{"compound": "m-HfO2 (111) slab in vacuum (P21/c, 6 cation layers)", "system": "bare, doped with 2 Al for Hf and 1 O vacancy per 49 Å² cell, dopants in the outermost cation layer", "method": "LDA on r2SCAN+rVV10 geometries", "remark": "not checked against measurements", "solution energy (taking up corundum and giving off monoclinic HfO2) [eV per Al]": 0.721, "change on doping in the vacuum-level step (face near the dopants minus far face) [eV]": 0.21}
{"compound": "free-standing TiO2(110) thin film (rutile, P42/mnm, 6 cation layers)", "system": "2×1 cell, bare, doped with 2 Al for Ti and 1 O vacancy per 38 Å² cell, dopants in the second cation layer", "method": "r2SCAN+rVV10", "remark": "not checked against measurements", "solution energy (taking up corundum and giving off rutile TiO2) [eV per Al]": 1.015, "change on doping in the vacuum-level step (face near the dopants minus far face) [eV]": 0.52}